* NaHClBr (Cm, monoclinic): r2SCAN meta-GGA (remark: doubtful: two programs disagree under PBEsol) shortest distance from Cl to its first shell of neighbours 1.430 Å, longest distance from Cl to its first shell of neighbours 1.430 Å
* ordered InP0.5As0.5 (P3m1, trigonal), +1.2% biaxial strain parallel to (0001): OFR2 calculated band gap 0.3 eV
* Rb2GeSeTe (P2_1/m, monoclinic), lattice fixed to that of K2GeSeTe: DFT (PBEsol) (remark: doubtful) mean electronic relative permittivity 7.136, long-wavelength refractive index (mean over directions) 2.671
* MgSrRb2Sb2 (P-4m2, tetragonal): optB88-vdW (remark: doubtful) hole mass (harmonic mean over directions) 2.522 m_e